First-principles data

The neutral Ru vacancy in C2MnRuY [I-4m2] (25-atom cell) was studied in LDA (remark: doubtful), where its net spin magnetization integrated over the cell equals 0.008 μ_B. Within SevenNet-0 (machine-learned potential), Br6Cu2Ir [R-3] (remark: doubtful: it includes the strain energy of another functional's geometry) is found to have an E_form of -0.40 eV/atom. A neutral C interstitial in Ag6Ba2Sr [P-31m] (27-atom cell) was studied in PBEsol, where its electronic DOS in a window of about ±0.4 eV centered on the Fermi energy equals 0.426 states/eV per atom. Within GAM, a (11-20) slab of CdS (cadmium sulfide) [R3m] (8.2 Å film) is found to have an electron affinity (EA) of 4.08 eV. In experiments on CdS (P63mc), the electron affinity is 4.5 eV (approximate value).